Calculated properties

PBEsol ΔSCF on r2SCAN+rVV10 geometries gives a C atom (in C7H20HfN3; bonded to 3 H and N; one of 3 alike) of the adsorbed product of the step O-Hf(NEtMe)3* + MeNH2 → O-Hf(NHMe)(NEtMe)2* + HNEtMe (earlier: Hf(NEtMe)4 binds at O-H and loses NEtMe as HNEtMe) on OH-terminated α-cristobalite SiO<sub>2</sub>(101) bearing 4.9 single Si–OH groups per square nanometer (adsorbate coverage of 0.61 per nm²) (remark: its lab check passed, but had no case like this; the product may have lower forms) a C 1s binding energy (referenced to the vacuum level of the adsorbate-free surface, calibrated to one measured line) of 290.78 eV.
HSE06 ΔSCF on r2SCAN+rVV10 geometries gives a C atom (in CH3Cl2Si; bonded to 3 H and Si) of reacted SiMeCl3 (split into CH3Cl2Si (on O) and Cl (with no bond to the surface)) on amorphous Al<sub>2</sub>O<sub>3</sub> bearing 7.2 OH groups per square nanometer (adsorbate coverage of 0.90 per nm²) (remark: its lab check passed, but had no case like this; one small patch, and a learned potential made the glass; the surface is metastable, as it has a lower form; other products may be lower) a C 1s binding energy (referenced to the vacuum level of the adsorbate-free surface, calibrated to one measured line) of 289.62 eV.
r2SCAN ΔSCF on r2SCAN+rVV10 geometries gives a C atom (bonded to 3 H and C) of intact adsorbed butanal on hydroxylated monoclinic HfO<sub>2</sub>(-111) surface (2.3 terminal OH/nm², 2.3 bridging OH/nm²) (adsorbate coverage of 0.76 per nm²) (remark: its lab check passed, but had no case like this; a bond of the surface opens) a C 1s binding energy (referenced to the vacuum level of the adsorbate-free surface, calibrated to one measured line) of 289.75 eV.
PBEsol ΔSCF on r2SCAN+rVV10 geometries gives a C atom (bonded to 3 H and N; one of 6 alike) of intact adsorbed SiH(NMe2)3 on bare amorphous InGaZnO4 (coverage 0.86 per nm²) (remark: its lab check passed, but had no case like this; one small patch, and a learned potential made the glass; at best metastable, as a reacted form is lower; a bond of the surface opens) a C 1s binding energy (referenced to the vacuum level of the adsorbate-free surface, calibrated to one measured line) of 291.28 eV.
PBEsol ΔSCF on r2SCAN+rVV10 geometries gives a C atom (bonded to H and 2 C, and to Mo of the surface; one of 4 alike) of intact adsorbed MgCp2 on pristine molybdenum (110) substrate (adsorbate coverage of 0.89 per nm²) (remark: its lab check passed, but had no case like this; partly dissociated, with a bond stretched by over 18%) an E<sub>B</sub>(C 1s) (E<sub>F</sub> = 0, calibrated to one experimental line) of 283.93 eV.
RPBE ΔSCF on r2SCAN+rVV10 geometries gives a C atom (bonded to H, C and S; one of 2 alike) of gaseous thiophene (molecule in isolation) a C 1s XPS binding energy on the vacuum scale with single-line experimental calibration of 290.63 eV and a C 1s chemical shift referenced to the carbon atom bonded to 4 H in the free CH<sub>4</sub> molecule of -0.21 eV.
HSE06 ΔSCF on r2SCAN+rVV10 geometries gives a C atom (in C2H7AlN; bonded to 2 H, C and Al) of the adsorbed product of the step N-AlEt2* + NH3 → N-AlEt(NH2)* + C2H6 (earlier: AlEt3 monomer binds at N-H and loses Et as C2H6) on (0001) face of beta-Si<sub>3</sub>N<sub>4</sub> bearing 6.0 NH<sub>2</sub> and 6.0 NH species per square nanometre (adsorbate coverage of 0.67 per nm²) (remark: its lab check passed, but had no case like this; the product may have lower forms) a C 1s binding energy (referenced to the vacuum level of the adsorbate-free surface, calibrated to one measured line) of 287.46 eV.
HSE06 ΔSCF on r2SCAN+rVV10 geometries gives a C atom (bonded to H, 2 C and Mg; C-C 1.42 Å, C-Mg 2.31 Å; one of 4 alike) of gaseous bis(ethylcyclopentadienyl)magnesium (Mg(EtCp)2) (molecule in isolation) (remark: its lab check passed, but lacked some of these elements) a C 1s XPS binding energy on the vacuum scale with single-line experimental calibration of 289.76 eV and a C 1s chemical shift referenced to the carbon atom bonded to 4 H in the free CH<sub>4</sub> molecule of -1.08 eV.